Calculated properties

YbPd2Pt [P4/mmm] by PBEsol (remark: doubtful: two programs disagree under PBEsol) => average volume per atom 16 Å3/atom